DFT results

Calculations on the reaction Ni(Me-amd)2(g) + Al(C2H5)3(g) → Ni(s) + Al(Me-amd)(C2H5)2(g) + CH3NC(CH3)NCH2(g) + C2H6(g) (Me-amd: N,N'-dimethylacetamidinate) with optB88-vdW//rev-vdW-DF2 (remark: this method missed its lab check, putting depositions too far uphill) yield a reaction energy (electronic) of -1.85 eV, a ΔG_rxn (200 °C, each gas at 1 bar) of -2.51 eV, a ΔG_rxn (300 °C, each gas at 1 bar) of -2.64 eV and a ΔG_rxn (400 °C, each gas at 1 bar) of -2.77 eV. With HSE06 at r2SCAN's lattice, we obtain for Te on P's site next to interstitial H in zinc-blende GaP (F-43m) (charge 0, C3v symmetry) (remark: the cell may be too small) a H–Ga bond length at the defect (64-site supercell, single k-point) of 1.629 Å. With HISS, we obtain for a near-interfacial H_i defect in a heterostructure of a-Al2O3 on bixbyite In2O3(001) (amorphous Al2O3 layer, 2.1 Å away from interface 1, bonded to 1 oxygen when the charge is +1 and to 1 aluminum when it is -1) (remark: one site in one model; shallow levels aren't counted) a thermodynamically stable charge state for all Fermi levels in the gap of bixbyite In2O3 of 1 e. With r2SCAN-D4/SMD//B3LYP-D4, we obtain for the cluster-model (Si10, H-capped, (100)-like) edge Si(OH)2-Si bond under oxidation by H2O2 with HCl in aqueous solution (3 extra waters included explicitly, relative to the preassociated etchant at 1 M, multistep oxidation path) (remark: this method missed its lab check) a largest free energy barrier at 25 °C measured from the reactants or any preceding minimum of 57.7 kJ mol⁻¹ and a log10 k (Eyring, per bond, k in s⁻¹, 25 °C, 1 M preassociated etchant) of 2.7. With TASK on r2SCAN geometries, we obtain for MgZnO2 (Pmc21) with Ce on 3.12% of the Zn sites (6.6×10²⁰ cm⁻³) (ordered alloy, periodic array of neutral dopants, at the undoped r2SCAN lattice, no spin-orbit coupling) (remark: not checked against measurements) a Fermi-surface band velocity as a fraction of the undoped band's, corrected for folding by the dopant superlattice of 0.91, a Fermi-surface spectral weight of the unfolded band of 84 %, a contribution of cerium orbitals to the band on the Fermi surface (FS) of 14 % and a projected weight of the undoped band on the atom to be replaced, at the Fermi surface of 1.1 %. With r2SCAN+rVV10//rev-vdW-DF2, we obtain for the reaction HF* → F* + H* on Si-terminated IrSi(011) (axes b < a < c) precovered with 10.2 F per nm² (1.57 nm² cell) (remark: the same calculation in rev-vdW-DF2 missed its lab check on clean surfaces' barriers; the surface itself rearranges; the layer rearranges into a lower form than its reference; an adsorbed state may be short-lived; the layer has a lower arrangement that the search missed; counts from the reactant's rearranged layer; the search may have missed a lower arrangement of the layer; may include a further rebuilding of the surface) an activation energy from the adsorbed reactant of 0.76 eV. With r2SCAN on r2SCAN+rVV10 geometries, we obtain for I-doped 2H-MoTe2 (P63/mmc) with 2.08% of Te sites substituted (5.4×10²⁰ cm⁻³) (non-SOC calculation, bulk layered phase, ordered array of charge-neutral dopants, undoped lattice constants from r2SCAN+rVV10) (remark: not checked against measurements) a scattering potential of the dopant for conduction electrons (product of cell volume and r.m.s. matrix element, wave vector change 0.59 Å⁻¹, 0.02 eV from the band edge) of 24 eV Å³. Calculations on a Vac_N-Ca_Al pair in w-AlN (defect charge of -2) with DFT (r2SCAN) (remark: the vacancy's electrons may be shared out unevenly) yield a N Bader charge (one atom, 3.7 Å from the defect center) of -2.43 e and a N Bader charge (one atom, 3.8 Å from the defect center) of -2.41 e. Calculations on the ligand transfer F* + Zn(CH3)2 → CH3* + ZnF(CH3), which hands CH3 to a top Ga atom (originally bonded to 5 F) on (01-12) GaF3 at the fivefold site (2.01 nm² surface cell) with r2SCAN+rVV10 yield a C-Ga separation at the saddle point (bond formed in the reaction) of 2.64 Å, a Zn-F separation at the saddle point (bond formed in the reaction) of 3.04 Å, a Zn-C separation at the saddle point (bond broken in the reaction) of 1.95 Å and a lower limit of the imaginary vibrational frequency at the transition state of 63 cm^-1. With LC-ωPBE-D3(BJ)/SMD//B3LYP-D4, we obtain for the aqueous cleavage of the Si-N bond of Si(NHSiH3)2(NH2)-NHSiH3 (a cluster model of silicon nitride) by HF with H3PO4 (3 further explicit waters, etchant at 1 mol/L, its parts already together, associative path) (remark: this method missed its lab check) a relative free energy of the product complex (PC) at 25 °C, with the sum of the isolated reactants set to zero of -89.7 kJ mol⁻¹. Calculations on an O_i center in monoclinic Ga2O3 (total spin moment of 0 μB in the 0 charge state and 1 μB in the -1 charge state, with a metastable structure in the 0 charge state) with HISS (remark: a lower electronic state was found; one charge is never the lowest (negative U); from an extrapolated curve; such values missed their lab check) yield an E_rel (q = -1, from the q = 0 geometry) of 5.44 eV. Calculations on a P_Si-Mg_Si pair in β-Si3N4 (q = 0, S = 1/2, approximately C1 symmetry) with r2SCAN on HSE06 geometries yield a total net spin on magnesium atoms of 0.00 electrons, a total net spin on nitrogen atoms of 1.00 electrons, a total net spin on phosphorus atoms of 0.00 electrons and a total net spin on silicon atoms of 0.00 electrons. With r2SCAN-D4//ωB97X-D3(BJ), we obtain for the reactant complex of the gas-phase ligand exchange IrH(CO)4 + Zn(C2H5)2 → Ir(C2H5)(CO)4 + ZnH(C2H5) (singlet) (remark: not checked against measurements) an enthalpy at 298 K with respect to the infinitely separated reactants of -15.6 kJ mol⁻¹. Calculations on a C atom (bonded to 3 H and N) of intact adsorbed HNEtMe on bare (100) face of TiN (surface coverage 0.86 nm⁻²) with r2SCAN+rVV10 yield a minimum C–H bond length of 1.09 Å, a longest C–H bond length of 1.10 Å, a bonded C–N distance of 1.47 Å and a vertical offset Δz from the highest non-H atom of the pre-adsorption surface of 3.0 Å. Calculations on a Be_B-Be_B pair in hexagonal BN (at the measured lattice, charge -1, spin 1/2, about C2 symmetry, nucleus: B with 3 N at 1.41 to 1.47 Å, 3.86 Å from the atom with the most spin, mean of 2 alike) with r2SCAN on HSE06 geometries (remark: in a test radical the isotropic part was over 25% off the all-electron value) yield an isotropic component of the boron-11 hyperfine interaction of 2.52 MHz and a b(¹¹B) (A∥ = a + 2b) of 1.24 MHz. Calculations on a Vac_O-Mg_Hf pair in HfZrO4 (Pc) (O site, 2 Hf + 1 Zr neighbours at a mean 2.11 Å, net moment 0 μB at charge 0 and 1 μB at charge -1) with DFT (r2SCAN) yield a mass-weighted displacement ΔQ between charge states 0 and -1 of 2.85 amu^½ Å and a maximum displacement of any atom between the q = 0 and q = -1 geometries of 0.23 Å. With RPBE on r2SCAN geometries, we obtain for a Mn_Ru center in cubic RuTi (Pm-3m) (remark: not checked against measurements) a heat of solution of manganese (references: bulk Mn and bulk Ru) of 0.72 eV. Calculations on the aqueous cleavage of the Si-O bond of Si(OH)2-O in the ring Si(OH)2O(SiH2O)2 (a cluster model of strained SiO2) by two HF (associative reaction path, 1 M etchant as a preformed complex, 3 added explicit waters) with LC-ωPBE-D3(BJ)/SMD//B3LYP-D4 (remark: this method missed its lab check) yield a largest free energy barrier at 25 °C measured from the reactants or any preceding minimum of 55.0 kJ mol⁻¹ and a log10 k (Eyring, per bond, k in s⁻¹, 25 °C, 1 M preassociated etchant) of 3.2. With r2SCAN ΔSCF on r2SCAN+rVV10 geometries, we obtain for a Si atom (in SiH; bonded to H, and to 3 Pt of the surface) of reacted SiH4 (split into SiH (on Pt) and 3 × H (on Pt)) on pristine platinum (111) substrate (surface coverage 0.94 nm⁻²) (remark: its lab check passed, but had no case like this; other products may be lower) a Si 2p3/2 BE (vs. EF, one-point calibration to experiment) of 99.67 eV. Calculations on Al(CH3)2Cl adsorbed on Al/Ni-terminated NiAl(110) precovered with 3.0 (EtCp) per nm² (1.64 nm² cell) with r2SCAN+rVV10//rev-vdW-DF2 (remark: the same calculation in rev-vdW-DF2 missed its lab check on clean surfaces; it may split as it lands) yield a ΔE_ads (negative for stable adsorption) of -1.25 eV. With RPBE//r2SCAN+rVV10, we obtain for the reaction Sn* + 4 F* + 4 CH3SH(g) → Sn vacancy + Sn(SCH3)4(g) + 4 HF(g) at a top Sn atom (originally bonded to 5 O and 1 F) on fluorinated (110)-oriented rutile SnO2 with a surface fluorine concentration of 9.3 atoms nm⁻² (1.29 nm² surface cell) (remark: r2SCAN+rVV10 missed its lab check on which materials etch; sensitive to the slab's thickness) an overall reaction energy, normalized per atom removed of 2.37 eV. Calculations on the reaction Al(CH3CH(CH2)CH3)* → Al* + CH3CH(CH2)CH3* on Al/Cu-terminated θ-CuAl2(101) with harmonic transition-state theory on RPBE//rev-vdW-DF2 yield a log10 k_fwd (s⁻¹) at 200 °C of 2.2, a log10 k_fwd (s⁻¹) at 300 °C of 4.0, a log10 k_fwd (s⁻¹) at 400 °C of 5.2 and a log10 of the reverse rate constant in s⁻¹ at 300 °C, per site at unit coverages of 5.9. Calculations on a Br atom (bonded to Si) of intact adsorbed SiBr4 on pristine ruthenium (0001) substrate (surface coverage 0.99 nm⁻²) with RPBE ΔSCF on r2SCAN+rVV10 geometries (remark: its lab check passed, but had no case like this; at best metastable, as a reacted form is lower; a charge-transfer final state, so the main line may lie higher) yield a Br 3d5/2 BE (vs. EF, one-point calibration to experiment) of 69.92 eV. With RPBE-D3//r2SCAN+rVV10, we obtain for hydroxylated bixbyite In2O3(111) (3.4 bridging OH per nm²) with adsorbed SiF4 (molecular adsorbate, areal density 0.56 nm⁻²) (remark: not checked against measurements) a binding energy to the surface (negative if bound) of -1.00 eV.